monoclinic HfO₂, carbon replacing oxygen adjacent to lutetium replacing hafnium (CO–LuHf), charge +3, on the O site with 3 Hf at 2.04 to 2.14 Å, atom: Lu with 6 O at 2.11 to 2.29 Å, part of the defect by r²SCAN ΔSCF (remark: such values missed their lab check, which had only other elements) -> Lu 4d core-level binding energy shift relative to substitutional Lu on the Hf site in charge state -1 1.10 eV, initial-state component of the Lu 4d XPS chemical shift, referenced to lutetium substituting for hafnium in the -1 charge state 1.13 eV, core-hole screening contribution to the Lu 4d binding-energy shift with respect to substitutional Lu_Hf with charge -1 -0.03 eV